Formula	Symmetry	Method	Density [g/cm³]	Cohesive energy [eV/atom]	States at Fermi level [per eV per atom]
NiRhBeSi	Pmmm	r2SCAN	7.61	5.22	0.327